First-principles data

Crystal	System	Functional	Remark	Stable charge state throughout the Si band gap [e]
Si dangling bond (backed by two O and one Si) with added Br near the interface of SiO2 on Si(001) (model 2)	distance from interface 1 into the amorphous SiO2: 0.9 Å	HISS	one site in one model; shallow levels aren't counted; a lower structure may be missing; its depth differs with its charge	0.00
near-interfacial V_Si center in a HfSiO4-on-Si(001) stack	in Si, 3.1 Å from interface 1 (upper Si(001) face in contact with HfSiO4), site coordinated by 4 Si	HISS	one site in one model; shallow levels aren't counted; includes a wider rearrangement of the stack; the defect moves or rebonds away from this site	0.00
interstitial H near the interface of Al2O3 on Si(001)	0.8 Å into the Si from interface 1, the upper (001) face of Si against Al2O3, bonded to 1 O at charge +1, bonded to 1 Si at charge -1	HISS	one site in one model; shallow levels aren't counted; its depth differs with its charge	1
Si(001)/Si4O5N2 system	Si dangling bond (backed by three Si, a centre of the Pb family) with added NH2 near the interface, 0.9 angstroms inside the silicon from interface 1	HISS	one site in one model; shallow levels aren't counted; a lower structure may be missing	0.00
interstitial O near the HfO2/Si(001) interface	0.7 Å into the Si from interface 1, the upper (001) face of Si against HfO2, bonded to 2 Si at charge 0, bonded to 1 Hf + 2 Si at charge -2	TASK	one site in one model; shallow levels aren't counted	0.00
interstitial H near the Si3N4/Si(111) interface	site in a-Si3N4 at 0.9 Å from interface no. 1, coordinated by 1 N in the +1 state and by 1 N in the -1 state	TASK	one site in one model; shallow levels aren't counted	1
near-interfacial V_Si center in a Si2N2O-on-Si(001) stack	d = 2.1 Å into Si from interface 2, 4 bonded Si neighbours	TASK	one site in one model; shallow levels aren't counted	0.00
an O vacancy near the interface of Hf0.5Zr0.5O2/SiO2 on Si(001)	1.6 Å into the amorphous SiO2 from interface 2, the first interface of SiO2 with Hf0.5Zr0.5O2, at a site bonded to 2 Si	DFT (r2SCAN)	one site in one model; shallow levels aren't counted	0.00